Calculated properties

clean m-ZrO2(-111), O atom (bonded to C) of intact adsorbed CO, adsorbed at a surface density of 0.75 × 10¹⁴ per cm² by HSE06 ΔSCF on r2SCAN+rVV10 geometries (remark: not checked against measurements; less sure, as electrons probably drifted into a level that the hole pulls down) -> EB(O 1s) − EB(O 1s, O bonded to C in CO gas) -1.65 eV
orthorhombic Hf0.5Zr0.5O2 capacitor with TiN(111) electrodes and an excess of 5.6 oxygen atoms per nm², O atom (bonded to 1 Si at 1.86 Å, 2 Hf at 2.19 to 2.43 Å and 2 Ti at 2.42 to 2.43 Å; bonded to the added Si; 1.3 Å outside the electrode's outer plane that the polarization points towards) at Si on Ti's site (in the electrode's outer plane that the polarization points towards) in a stack by PBEsol ΔSCF on r2SCAN geometries (remark: atoms' shifts narrowly missed their lab check; one small model of the interface; the oxide has a head-to-head domain wall; the shift's zero is unsure by a few tenths of an eV) -> O 1s XPS shift relative to the mean line of pristine orthorhombic-phase Hf0.5Zr0.5O2, 3 to 5.5 Å from the metal 0.38 eV, initial-state part of the O 1s shift (relative to the mean line 3 to 5.5 Å from the metal in the orthorhombic Hf0.5Zr0.5O2 without the defect) 0.68 eV, final-state (screening) part of the O 1s shift (relative to the mean line 3 to 5.5 Å from the metal in the orthorhombic Hf0.5Zr0.5O2 without the defect) -0.30 eV
a-In-Ga-O (cation ratio In:Ga = 1:5), O atom (of a hydroxyl; neighbours Ga at 1.94 Å (which has 5 O), Ga at 2.02 Å (5 O); H at 0.974 Å; 0.97 Å from the defect) at interstitial H (charge +1; as a hydroxyl; nearest metals Ga at 2.4 Å, Ga at 2.5 Å, Ga at 2.9 Å, In at 3.0 Å and Ga at 3.1 Å) by r2SCAN ΔSCF (remark: a learned potential made the glass; includes a lasting rearrangement of the glass; without the cell's charged background, about 0.2 eV higher per unit of positive charge) -> XPS chemical shift ΔEb of the O 1s level relative to its mean in the defect-free film 1.20 eV
a-In-Zn-O (cation ratio In:Zn = 1:2), O atom (neighbours Zn at 2.00 Å (which has 4 O), Zn at 2.03 Å (5 O), In at 2.13 Å (5 O), In at 2.19 Å (5 O)), defect-free quenched configuration #3 by HSE06 ΔSCF on r2SCAN geometries (remark: not checked against measurements; a learned potential made the glass) -> XPS chemical shift ΔEb of the O 1s level relative to its mean in the defect-free film 0.12 eV
W(110), with half a layer of O in threefold hollows (2×1), O atom (in O2Ru; bonded to Ru, and to 3 W of the surface) of reacted RuO4 (split into O2Ru (on W) and 2 × O (on W)), coverage 0.88 per nm² by r2SCAN ΔSCF on r2SCAN+rVV10 geometries (remark: not checked against measurements; other products may be lower) -> O 1s BE shift (after adding the work function of the surface without adsorbates, reference: O attached to Ru in RuO4 vapor) -3.63 eV, O 1s BE shift, initial-state part (adsorbate-free surface WF added, reference: O bonded to Ru in gas-phase RuO4) -0.82 eV, O 1s BE shift due to final-state effects, referenced to O bound to Ru in RuO4 vapor (WF of the adsorbate-free surface added to the BE) -2.81 eV
clean Cu(100) surface, O atom (bonded to C, and to 2 Cu of the surface; one of 2 alike) of intact adsorbed Mo(CO)6, adsorbed at a surface density of 0.99 × 10¹⁴ per cm² by r2SCAN ΔSCF on r2SCAN+rVV10 geometries (remark: not checked against measurements; at best metastable, as a reacted form is lower) -> O 1s XPS chemical shift (work function of the adsorbate-free surface added) from O bound to C in gas-phase molybdenum hexacarbonyl -3.89 eV, initial-state part of the O 1s shift (relative to O bonded to C in gaseous hexacarbonylmolybdenum, after adding the adsorbate-free surface's work function) -0.50 eV, final-state (screening) part of the O 1s shift (relative to O bonded to C in gaseous hexacarbonylmolybdenum, after adding the adsorbate-free surface's work function) -3.39 eV
amorphous HfO2 on amorphous InGa3Zn2O8, O atom (bonded to 1 H at 0.97 Å and 1 Ga at 1.88 Å with an angle of 107°; bonded to the added H; 6.2 Å into the amorphous InGa3Zn2O8 from the interface) at an O vacancy with added 2 H (charge +4; 6.2 Å into the amorphous InGa3Zn2O8 from the interface) in a stack by PBEsol ΔSCF on HSE06 geometries (remark: atoms' shifts narrowly missed their lab check; one small model of the interface; includes a wider rearrangement of the stack; atoms move off their sites; the passivant doesn't stay bonded at the defect) -> oxygen 1s binding energy minus its average over the interior of the amorphous InGa3Zn2O8 lacking the defect 1.01 eV, initial-state contribution to the O 1s core-level shift relative to the mean line position inside defect-free amorphous InGa3Zn2O8 0.48 eV, O 1s CLS, screening part (ref. mean line inside defect-free a-InGa3Zn2O8) 0.53 eV
amorphous HfO2 film on amorphous InGaZnO4, O atom (bonded to 2 Ga at 1.91 to 2.02 Å and 2 In at 2.17 to 2.48 Å; 4.4 Å from the defect's centre; 4.4 Å into the amorphous InGaZnO4 from the interface) at an O vacancy (charge +2; 0.9 Å into the amorphous InGaZnO4 from the interface) in a stack by r2SCAN ΔSCF on HSE06 geometries (remark: atoms' shifts narrowly missed their lab check; one small model of the interface; includes a wider rearrangement of the stack) -> oxygen 1s binding energy minus its average over the interior of the amorphous InGaZnO4 lacking the defect 0.89 eV
HfO2/SiO2 bilayer on (001)-oriented Si0.5Ge0.5 epitaxially strained to the Si lattice, mean line of the regular O atoms inside the amorphous SiO2 on the channel's lower face in a stack by r2SCAN ΔSCF on HSE06 geometries (remark: one small model of the interface; the alloy is an ordered stand-in; includes this model's interface dipole) -> O 1s photoelectron peak shift in binding energy, zeroed at the mean line within the amorphous SiO2 film on the channel's upper side -0.03 eV
Ti3AlC(001)/m-HfO2(001)/Ti3AlC(001) stack, O atom (bonded to 3 Hf at 2.01 to 2.22 Å; 2.5 Å from the defect's centre; 4.9 Å into the monoclinic HfO2(001) from the electrode's outer plane) at F on O's site (2.7 Å into the monoclinic HfO2(001) from the electrode's outer plane) in a stack by PBEsol ΔSCF on r2SCAN geometries (remark: atoms' shifts narrowly missed their lab check; one small model of the interface; atoms move off their sites; the stack's own moments are left out) -> O 1s CLS vs. the same atom with the defect absent -0.29 eV, initial-state contribution to the O 1s core-level shift relative to the same atom without the defect -0.44 eV, final-state component of the O 1s CLS vs. the same atom in the defect-free cell 0.15 eV
amorphous In-Ga-Zn oxide (In:Ga:Zn = 2:1:2), O atom (neighbours In at 2.02 Å (which has 5 O), In at 2.16 Å (5 O), In at 2.24 Å (4 O); 3.88 Å from the defect) at an O vacancy holding one H (charge -1; as H on metal; the missing O was bonded to 3 In and 1 Ga; nearest metals Ga at 1.8 Å, In at 2.2 Å, In at 2.4 Å, In at 2.5 Å and Ga at 3.4 Å) by HSE06 ΔSCF on r2SCAN geometries (remark: not checked against measurements; a learned potential made the glass; it may ionize in a larger cell; metals trap two of the electrons, and in HSE06 such forms are almost never as stable as charge +1; without the cell's charged background, about 0.2 eV higher per unit of positive charge) -> XPS chemical shift ΔEb of the O 1s level relative to its mean in the defect-free film -0.86 eV
amorphous HfO2 on single-layer WS2, O atom (bonded to 2 Hf at 1.96 Å with an angle of 138°; 3.0 Å from the defect's centre; 1.7 Å into the amorphous HfO2 from the interface) at an O dangling bond (backed by one Hf) with F in place of the O (charge 0; 1.5 Å into the amorphous HfO2 from the interface) in a stack by PBEsol ΔSCF on HSE06+D3(BJ) geometries (remark: atoms' shifts narrowly missed their lab check; one small model of the interface) -> oxygen 1s binding energy minus its average over the interior of the amorphous HfO2 lacking the defect -0.67 eV, initial-state contribution to the O 1s core-level shift relative to the mean line position inside defect-free amorphous HfO2 -0.56 eV, O 1s CLS, screening part (ref. mean line inside defect-free a-HfO2) -0.11 eV
amorphous Al2O3 on amorphous In3GaZn2O8, O atom (bonded to 1 H at 0.96 Å, 1 Al at 1.91 Å and 1 In at 2.11 Å; bonded to the added H; 0.6 Å into the amorphous In3GaZn2O8 from the interface) at an In vacancy with added 2 H (charge -1; 2.0 Å into the amorphous In3GaZn2O8 from the interface) in a stack by HSE06 ΔSCF (remark: atoms' shifts narrowly missed their lab check; one small model of the interface) -> O 1s CLS vs. the same atom with the defect absent 1.48 eV
bixbyite In2O3 (Ia-3), Ge on In's site next to Zn on In's site, charge 0, on the In site with 6 O at 2.18 Å and the In site with 6 O at 2.13 to 2.23 Å, atom: O with 1 Ge at 1.88 Å and 2 In at 2.15 to 2.21 Å, 1.9 Å from the defect by HSE06 ΔSCF on r2SCAN geometries (remark: such values missed their lab check) -> O 1s core-level shift (CLS) referenced to the ideal bulk crystal -0.16 eV
a-Ga-Zn-O (cation ratio Ga:Zn = 1:1), O atom (neighbours Ga at 1.82 Å (which has 4 O), Ga at 1.83 Å (4 O), Zn at 2.05 Å (3 O); 2.93 Å from the defect) at an O vacancy holding two H (charge 0; as two H on metals; the missing O was bonded to 2 Ga and 1 Zn; nearest metals Ga at 1.7 Å, Ga at 2.0 Å, Zn at 2.4 Å, Zn at 3.0 Å and Zn at 3.3 Å) by r2SCAN ΔSCF (remark: not checked against measurements; a learned potential made the glass) -> XPS chemical shift ΔEb of the O 1s level relative to its mean in the defect-free film 0.35 eV
a-Ga-Zn-O (cation ratio Ga:Zn = 5:1), O atom (neighbours Ga at 1.83 Å (which has 4 O), Ga at 1.88 Å (4 O), Ga at 1.90 Å (4 O); 3.55 Å from the defect) at an O vacancy with one H 3.9 Å away (charge +1; as H on metal; the missing O was bonded to 3 Ga; the metals nearest to the vacant site are Ga at 1.8 Å, Ga at 2.1 Å, Ga at 2.4 Å, Ga at 2.9 Å and Ga at 3.2 Å) by r2SCAN ΔSCF (remark: not checked against measurements; a learned potential made the glass; without the cell's charged background, about 0.2 eV higher per unit of positive charge) -> XPS chemical shift ΔEb of the O 1s level relative to its mean in the defect-free film 0.66 eV
bare AlN(10-10), O atom (in C12H10Co2O6; bonded to C, and to Al of the surface; O-C 1.28 Å, O-surface Al 1.88 Å; one of 3 alike) of reacted dicobalt hexacarbonyl tert-butylacetylene (rearranged), coverage 0.59 per nm² by PBEsol ΔSCF on r2SCAN+rVV10 geometries (remark: not checked against measurements; other products may be lower) -> core-level O 1s binding-energy shift (relative to O bonded to C in gaseous CCTBA) -2.49 eV
amorphous Ga-Zn oxide (Ga:Zn = 1:2), O atom (neighbours Ga at 1.82 Å (which has 4 O), Zn at 1.91 Å (5 O), Zn at 1.91 Å (4 O); 3.08 Å from the defect) at an O vacancy holding two H (charge 0; as two H on metals; the missing O was bonded to 1 Ga and 3 Zn; nearest metals Zn at 2.0 Å, Ga at 2.2 Å, Zn at 2.3 Å, Zn at 2.3 Å and Ga at 3.3 Å) by r2SCAN ΔSCF (remark: not checked against measurements; a learned potential made the glass) -> XPS chemical shift ΔEb of the O 1s level relative to its mean in the defect-free film -0.25 eV
amorphous SiO2 film on amorphous InGaZnO4, O atom (bonded to 1 H at 1.00 Å, 1 Ga at 1.86 Å and 2 Zn at 2.13 to 2.28 Å; bonded to the added H; 6.8 Å into the amorphous InGaZnO4 from the interface) at W on Ga's site with added H (charge +4; 6.8 Å into the amorphous InGaZnO4 from the interface) in a stack by PBEsol ΔSCF on HSE06 geometries (remark: atoms' shifts narrowly missed their lab check; one small model of the interface; includes a wider rearrangement of the stack; an unsure alignment) -> oxygen 1s binding energy minus its average over the interior of the amorphous InGaZnO4 lacking the defect 2.40 eV, initial-state contribution to the O 1s core-level shift relative to the mean line position inside defect-free amorphous InGaZnO4 1.83 eV, O 1s CLS, screening part (ref. mean line inside defect-free a-InGaZnO4) 0.57 eV
p(2×2)-O/Ir(111) (0.25 ML, fcc hollow), O atom (in C4CrO4; bonded to C, and to Ir of the surface) of reacted Cr(CO)6 (split into C4CrO4 (on Ir), CO2 (with O from the slab, with no bond to the surface) and CO (on Ir)), adsorbed at a surface density of 0.98 × 10¹⁴ per cm² by RPBE ΔSCF on r2SCAN+rVV10 geometries (remark: not checked against measurements; other products may be lower) -> O 1s BE shift (after adding the work function of the surface without adsorbates, reference: O attached to C in Cr(CO)6 vapor) -2.82 eV
amorphous In-Ga-Zn oxide (In:Ga:Zn = 1:3:6), O atom (of a hydroxyl; neighbours Zn at 1.98 Å (which has 4 O), Zn at 2.15 Å (5 O), In at 2.33 Å (6 O); H at 0.983 Å; 0.98 Å from the defect) at interstitial H (charge +1; as a hydroxyl; nearest metals Zn at 2.4 Å, Zn at 2.4 Å, Zn at 2.5 Å, In at 2.8 Å and Ga at 2.8 Å) by HSE06 ΔSCF on r2SCAN geometries (remark: a learned potential made the glass; includes a lasting rearrangement of the glass; without the cell's charged background, about 0.2 eV higher per unit of positive charge) -> XPS chemical shift ΔEb of the O 1s level relative to its mean in the defect-free film 1.33 eV
a-In-Zn-O (cation ratio In:Zn = 2:1), O atom (neighbours In at 2.06 Å (which has 6 O), In at 2.09 Å (6 O), In at 2.12 Å (6 O); 3.69 Å from the defect) at an O vacancy holding one H (charge -1; as H on metal; the missing O was bonded to 2 In and 2 Zn; nearest metals Zn at 2.1 Å, Zn at 2.2 Å, In at 2.5 Å, In at 2.5 Å and In at 3.2 Å) by LAK ΔSCF on r2SCAN geometries (remark: not checked against measurements; a learned potential made the glass; the structure isn't a minimum in HSE06; it may ionize in a larger cell; metals trap two of the electrons, and in HSE06 such forms are almost never as stable as charge +1; includes a lasting rearrangement of the glass; without the cell's charged background, about 0.2 eV higher per unit of positive charge) -> XPS chemical shift ΔEb of the O 1s level relative to its mean in the defect-free film -0.29 eV
hydroxylated alpha-phase Al2O3 (0001) with 15.3 × 10¹⁴ bridging OH groups per cm², O atom (in C10H14IrO4; bonded to C; accepting 2 H bonds from O) of the adsorbed product of the step O-H* + Ir(acac)3 → O-Ir(acac)2* + Hacac, adsorbed at a surface density of 0.73 × 10¹⁴ per cm² by PBEsol ΔSCF on r2SCAN+rVV10 geometries (remark: not checked against measurements; the product may have lower forms) -> core-level O 1s binding-energy shift (relative to O bonded to C and Ir in gaseous Ir(acac)3) -2.61 eV
amorphous indium gallium zinc oxide with an atomic ratio of In:Ga:Zn = 1:4:1, O atom (neighbours Ga at 1.91 Å (which has 4 O), Ga at 1.92 Å (5 O), Ga at 2.02 Å (5 O), Zn at 2.04 Å (3 O); 2.34 Å from the defect) at an O vacancy holding two H (charge 0; as two H on metals; the missing O was bonded to 1 In, 1 Ga and 2 Zn; nearest metals Zn at 1.9 Å, Zn at 2.0 Å, In at 2.2 Å, Ga at 2.3 Å and Ga at 3.6 Å) by HSE06 ΔSCF on r2SCAN geometries (remark: not checked against measurements; a learned potential made the glass; includes a lasting rearrangement of the glass) -> XPS chemical shift ΔEb of the O 1s level relative to its mean in the defect-free film 0.92 eV